Calculated properties

DFT-PBE predicts that beta-Ge3N4 in P63/m has an effective mass of electrons of 0.25 m_e.
DFT-PBEsol gives AlO8ScTa2 in P2 an effective mass of electrons of 1.82 m_e.
DFT-PBE gives rhombohedral lanthanum aluminate (biaxial ε_∥ = -0.8%, (0001) plane) an effective mass of electrons of 0.87 m_e.
DFT (r2SCAN) gives tetragonal barium titanate in P4mm (uniaxially strained by +0.8% along [001]) (remark: doubtful) an effective mass of electrons of 0.71 m_e. Experimentally, unstrained BaTiO3 (P4mm) has an electron mass of 6.5 m_e.
DFT (r2SCAN) predicts that potassium hexaiodoplatinate in Fm-3m has an effective mass of electrons of 0.34 m_e.
PW91 predicts that LaYAlScO6 in R3 has an effective mass of electrons of 0.65 m_e.
r²SCAN+D4 gives CuGaO4Si in Cc an effective mass of electrons of 1.05 m_e.
DFT-PBE predicts that ordered Sc0.25Ga0.25Al0.5N in Pm has an effective mass of electrons of 0.32 m_e.
LAK gives ordered ZnS0.8Se0.2 in I-4m2 (remark: doubtful: the cell isn't fully relaxed) an effective mass of electrons of 0.20 m_e.
DFT (r2SCAN) gives ordered Ge1.5Si1.5N4 in Cc an effective mass of electrons of 0.37 m_e.
DFT-PBEsol gives Ga2S2Te in I4_1md (biaxial ε_∥ = +2.4%, (001) plane) an effective mass of electrons of 0.42 m_e.
SCAN predicts that O9TeW2 in Cmmm (remark: doubtful) has an effective mass of electrons of 0.26 m_e.